Calculated properties

Bi2Te3 (R-3m), sheet, 2 layers; DFT (PBE); conduction band minimum below the vacuum level: 4.40 eV [measured: Bi2Te3 (R-3m): electron affinity 5.2 eV]
BiInSe2Te (R3m), sheet, 1 layer; DFT (PBEsol) (remark: doubtful); conduction band minimum below the vacuum level: 4.89 eV